We ran PBE+D3(BJ) on W3MoS6Se2 in No. 8 and found that its a is 12.37 Å, its unit-cell edge length b is 3.187 Å, its unit cell dimension c is 11.03 Å, its theoretical density is 7.699 g/cm³, its average nearest-neighbor distance ⟨dNN⟩ is 2.424 Å and its β (conventional cell) is 98.41 deg.